Simulation summary

Within PBEsol ΔSCF on r2SCAN+rVV10 geometries, a C atom (in C9H9O3Ru; bonded to 2 H and C, and to Pt of the surface) of the adsorbed product of the step Ru(dmbd)(CO)3 → C9H9O3Ru* + H* (Ru(dmbd)(CO)3 dissociates at a C-H bond of one of the diene's methyls; dmbd = 2,3-dimethylbutadiene) on Pt(111)-(2×2)-O (θ = 1/4, fcc sites) (surface coverage 0.94 nm⁻²) (remark: not checked against measurements; the program warned about the relaxation's electronic state; the product may have lower forms) is found to have a core-level C 1s binding-energy shift (relative to C bonded to 2 H, C and Ru in gaseous Ru(dmbd)(CO)3, after adding the adsorbate-free surface's work function) of -0.76 eV.
Within ωB97M-V//ωB97X-D3(BJ), the gas-phase abstraction Ta(N(CH3)2)5 + H → Ta(CH3NCH2)(N(CH3)2)4 + H2 (remark: this method missed its lab check on transition metals' reaction enthalpies) is found to have a 298 K reaction enthalpy of -66.3 kJ mol⁻¹, a ΔrG(100 °C, 1 bar) of -78.1 kJ mol⁻¹, a ΔrG(200 °C, 1 bar) of -81.6 kJ mol⁻¹, a ΔrG(300 °C, 1 bar) of -85.2 kJ mol⁻¹ and a ΔrG(400 °C, 1 bar) of -88.9 kJ mol⁻¹.
the 2nd TS of Si-O scission in SiO₂ wet etching (etchant H₃PO₄, water solvent, cluster model Si(OH)₂F-OSi(OH)₃) (1 further explicit water, etchant at 1 mol/L, associative path; at this point: H transfer) was studied in B3LYP-D4/C-PCM, where its internuclear distance of the scissile Si–O bond to the leaving group equals 1.878 Å and its imaginary frequency magnitude equals 550 cm⁻¹.
Within RPBE//r2SCAN+rVV10, the ligand transfer F* + SiHCl(CH3)2 → Cl* + SiHF(CH3)2, which hands Cl to a top Ga atom (originally bonded to 5 F) on glassy GaF₃ (lateral cell area of 1.39 nm²) (remark: r2SCAN+rVV10 missed its lab check on barriers; a more strongly bound state lies off this path; one site of one small amorphous model) is found to have an overall barrier height with desorption, max(Ej − Ei) for state j after state i of 0.50 eV.
Within r²SCAN, a near-interface Ge dangling bond backed by three Ge, SiO₂ on Ge(001) (1.1 Å into the Ge from interface 2, total charge +1, reaction: Ge-H + H in a bond of the channel → bare Ge + H2) (remark: one path at one site in one model; not checked against measurements) is found to have an initial-state energy EIS referenced to an isolated neutral DB, H₂(g) and a hole at the germanium valence band edge of 0.48 eV and an ETS − [E(DB⁰) + E(H₂, gas) + E(h⁺ at Ge VBM)] of 1.42 eV.
Within rev-vdW-DF2, H atom transfer from adsorbed NH₃ to the Al-terminated Ni₂Al₃(10-11) surface, leaving NH₂* (remark: not checked against measurements) is found to have a ΔEr (each adsorbed species calculated separately) of -0.94 eV.
Within harmonic transition-state theory on rev-vdW-DF2, HCOOH* → CHOH* + O* on Cp-precovered Ru(0001) (1.9 Cp/nm²) (simulation cell of 1.59 nm² in the surface plane) (remark: this method missed its lab check on clean surfaces' barriers) is found to have a log10 of the forward rate coefficient in s⁻¹ at 200 °C of 4.9, a log10 of the forward rate coefficient in s⁻¹ at 300 °C of 6.2 and a log10 of the forward rate coefficient in s⁻¹ at 400 °C of 7.1.
substitutionally doped 2H-MoS₂ (P63/mmc, Zr on Mo, site fraction 12.5%, N_Zr = 2.3×10²¹ cm⁻³) (layered bulk, neutral dopants in a periodic supercell, undoped r2SCAN+rVV10 lattice parameters, without SOC) was studied in TASK on r2SCAN+rVV10 geometries (remark: not checked against measurements), where its doping-induced shift of the lowest sublevel of the split valence band edge equals -0.667 eV, its lowest-sublevel spectral weight of the split valence band edge Ev equals 16 %, its valence band edge shift due to doping (second split component from the bottom) equals 0.361 eV and its second-lowest-sublevel spectral weight of the split valence band edge Ev equals 80 %.
a Ga vacancy with added 3 H near the interface of Al2SiO5 on GaN(0001) (3.5 Å into the GaN from interface 1, the Ga face, (0001), of GaN against Al2SiO5) was studied in HSE06 (remark: one site in one model; its depth differs with its charge), where its net spin moment of the cell at charge +3 equals 1 μ_B and its largest atomic Hirshfeld spin population, on N, charge state +3 equals 0.55 μ_B.
the reaction Cu(CH3N(CH3)CH2C(CH3)O)* → Cu* + CH3N(CH3)CH2C(CH3)O* on Al/Cu-terminated η2-CuAl(001) (axes b < c < a) was studied in harmonic transition-state theory on RPBE//rev-vdW-DF2 (remark: the saddle has no imaginary mode on a rigid slab), where its log10 of the forward rate coefficient in s⁻¹ at 200 °C equals 5.8, its log10 of the forward rate coefficient in s⁻¹ at 300 °C equals 7.0, its log10 of the forward rate coefficient in s⁻¹ at 400 °C equals 7.8 and its log10 kb (s⁻¹ per site, unit coverages) at 300 °C equals 7.3.
Within PBEsol ΔSCF on HSE06 geometries, an O atom (bonded to 2 Zn at 1.93 to 2.03 Å, 1 Ga at 1.95 Å and 1 In at 2.04 Å; 2.6 Å from the defect's centre; 3.4 Å into the amorphous InGaZnO4 from the interface) at an O vacancy with added Cl (charge +1; 3.3 Å into the amorphous InGaZnO4 from the interface) in a stack of a-SiO₂-coated a-InGaZnO₄ (remark: atoms' shifts narrowly missed their lab check; one small model of the interface; includes a wider rearrangement of the stack) is found to have a defect-induced shift in the O 1s binding energy of the same atom of 0.55 eV, an O 1s core-level shift in the initial-state approximation, with respect to the same atom in the absence of the defect of 0.61 eV and a contribution of final-state screening to the oxygen 1s XPS shift compared with the same atom without the defect of -0.06 eV.
Within r2SCAN+rVV10//rev-vdW-DF2, the reaction Al(N(CH3)2)3Br* → Al(N(CH3)2)3* + Br* on Al-terminated D023-ZrAl3(110) (remark: this method puts whole depositions too far uphill) is found to have a ΔEr (each adsorbed species calculated separately) of -0.53 eV.
Y+W co-substituted HfO₂ with the tetragonal P42/nmc structure (cation-site fractions: 12.5% Y, 6.25% W) (zero stress, one Hf₂₆Y₄W₂O₆₄ special quasirandom structure (SQS)) was studied in PBEsol (remark: not checked against measurements; the tetragonal cell is distorted, and is tetragonal only on average), where its shortest lattice parameter of the pseudocubic cell equals 5.076 Å, its median of the three pseudocubic lattice parameters equals 5.108 Å and its max(apc, bpc, cpc) equals 5.185 Å.
A surface O atom (bonded to H and Ge, and to In of the adsorbate; 0.1 Å below the adsorbate-free surface's top heavy atom) beside the adsorbed product of the step O-H* + InMe3 → O-InMe2* + CH4 on dimerized Ge(100) (2×1) fully covered by OH/H pairs, one per dimer, with the OH groups in line along one side of the row (surface coverage 0.78 nm⁻²) was studied in HSE06 ΔSCF on r2SCAN+rVV10 geometries (remark: its lab check passed, but had no case like this; the product may have lower forms), where its BE(O 1s) relative to E_vac of the surface prior to adsorption (single-line experimental calibration) equals 536.81 eV.
The band of the skeletal bend at CH bonded to two C and Hf (the lower in wavenumber of 2 such; 2 modes per cell) at the reacting site after the step HfCp(NMe2)3 → Hf(C5H5)(NMe2)2* + NMe2* on clean Si(100)-p(2×2) with buckled dimers (lateral cell size 1.2 nm²) was studied in r2SCAN+rVV10 (remark: the product may have lower forms), where its lowest harmonic frequency in the band equals 619 cm⁻¹ and its ν̃_harm of the band's highest-wavenumber component equals 630 cm⁻¹.
W on In's site in InAlP2 (P-4m2) was studied in r²SCAN (remark: this charge state isn't settled), where its Bader charge on W for defect charge state q = 0 equals 1.04 e and its Bader charge on W for defect charge state q = -1 equals 0.89 e.